Simulation summary

Compound; Space group; Theory; Result
C₆H₆BrFeNO₃S₂; P2₁/c; r2SCAN+rVV10; mean Bader basin volume (Br) 38.8 Å³
Ag1 N1 Rh1 Sr2; P4/mmm; DFT-r2SCAN; "mean Bader basin volume (Sr) 19.1 Å³; mean Bader basin volume (Rh) 26.2 Å³; mean Bader basin volume (Ag) 33.5 Å³; mean Bader basin volume (N) 13.3 Å³"
Al2 La6 Ni1; P-62m; DFT-r2SCAN; "mean Bader basin volume (La) 28.7 Å³; mean Bader basin volume (Ni) 24.2 Å³; mean Bader basin volume (Al) 34.0 Å³"
Ca1 H2 Sn1 Sr2; Cmcm; r2SCAN+rVV10; "mean Bader basin volume (Sr) 22.3 Å³; mean Bader basin volume (Ca) 15.8 Å³; mean Bader basin volume (Sn) 65.8 Å³; mean Bader basin volume (H) 12.1 Å³"
Ca1 Ge1 N1 Ni2; Cmcm; DFT-r2SCAN; "mean Bader basin volume (Ca) 11.9 Å³; mean Bader basin volume (Ni) 12.9 Å³; mean Bader basin volume (Ge) 17.1 Å³; mean Bader basin volume (N) 13.1 Å³"
Al4 Ba3; Immm; DFT-r2SCAN; "mean Bader basin volume (Ba) 33.9 Å³; mean Bader basin volume (Al) 36.9 Å³"
La8 Sb3 Si3; C2; r2SCAN+rVV10; "mean Bader basin volume (La) 25.0 Å³; mean Bader basin volume (Si) 35.2 Å³; mean Bader basin volume (Sb) 40.5 Å³"
Ba1 Ga2 Sn2; I4/mmm; DFT-r2SCAN; "mean Bader basin volume (Ba) 28.0 Å³; mean Bader basin volume (Ga) 22.9 Å³; mean Bader basin volume (Sn) 30.5 Å³"
ordered Ba₀.₁₂₅Sr₀.₃₇₅Ca₀.₅; Pmn2₁; DFT-r2SCAN; "mean Bader basin volume (Ba) 46.0 Å³; mean Bader basin volume (Sr) 39.3 Å³; mean Bader basin volume (Ca) 60.8 Å³"
Bi1 In1 Se5 Sn2; Cmc2₁; r2SCAN+rVV10; "mean Bader basin volume (Bi) 23.3 Å³; mean Bader basin volume (In) 19.6 Å³; mean Bader basin volume (Sn) 26.0 Å³; mean Bader basin volume (Se) 31.3 Å³"
In7 La3 Ni4; C2/m; DFT-r2SCAN; "mean Bader basin volume (La) 22.8 Å³; mean Bader basin volume (Ni) 18.4 Å³; mean Bader basin volume (In) 23.1 Å³"
Ni1 Pd1 Ta1; Cmcm; DFT-r2SCAN; "mean Bader basin volume (Ta) 13.6 Å³; mean Bader basin volume (Ni) 12.8 Å³; mean Bader basin volume (Pd) 15.9 Å³"
Ta5NbSn2; P-4m2; DFT-r2SCAN; "mean Bader basin volume (Ta) 17.8 Å³; mean Bader basin volume (Nb) 16.7 Å³; mean Bader basin volume (Sn) 21.4 Å³"
Ca1 Mg6 Si2; P4/mmm; DFT-r2SCAN; "mean Bader basin volume (Ca) 15.3 Å³; mean Bader basin volume (Mg) 16.7 Å³; mean Bader basin volume (Si) 40.8 Å³"
B2 O6 Sb1 Tl1; Cc; DFT-r2SCAN; "mean Bader basin volume (Tl) 26.5 Å³; mean Bader basin volume (Sb) 8.7 Å³; mean Bader basin volume (B) 1.6 Å³; mean Bader basin volume (O) 14.9 Å³"
Pt2 Sc1 Sn2; P2₁/m; DFT-r2SCAN; "mean Bader basin volume (Sc) 10.9 Å³; mean Bader basin volume (Pt) 25.2 Å³; mean Bader basin volume (Sn) 21.0 Å³"